We ran rev-vdW-DF2 on the reaction H2* + Cl* → HCl* + H* on Mo(321) precovered with 7.2 Cl per nm² (1.11 nm² cell) (remark: the barrier may be too high, as the path starts above the reactants' lowest state) and found that its d(H–H) at the saddle point for the bond being cleaved is 1.13 angstrom, its H–Cl distance in the transition state, forming bond is 1.51 angstrom, its imaginary frequency of the transition state (magnitude, rigid slab) is 500 cm^-1, its net atomic Bader charges summed over the adsorbate in the transition state is -0.52 e and its zero-point vibrational energy correction to the forward reaction barrier is -0.07 eV.